rutile GeO2 (P42/mnm) doped with Hf on 2.08% of the Ge sites (7.5×10²⁰ cm⁻³), periodic array of neutral dopants, at the undoped r2SCAN lattice, no spin-orbit coupling / LAK on r²SCAN geometries (remark: not checked against measurements) / average position of the lowest Hf d state in the conduction band above E_VBM: 5.10 eV / lower edge of the lowest Hf d band in the conduction band relative to the VBM: 4.99 eV / upper edge of the lowest Hf d resonance inside the conduction band, referenced to the VBM: 5.32 eV / occupation of the lowest Hf d level in the conduction band: 0.0 % / share on Hf of the lowest Hf d level in the conduction band: 52 %